With HSE12, we obtain for CdGaAlSSe3 (P1, no. 1) (+2% biaxial (001) strain at constant perpendicular cell length) (remark: without LO-TO splitting) a highest phonon wavenumber at q = 0 (without LO–TO splitting) of 408 cm^-1.

With r2SCAN, we obtain for MgTiF6 (Fm-3m, no. 225) (remark: without LO-TO splitting) a highest phonon wavenumber at q = 0 (without LO–TO splitting) of 681 cm^-1.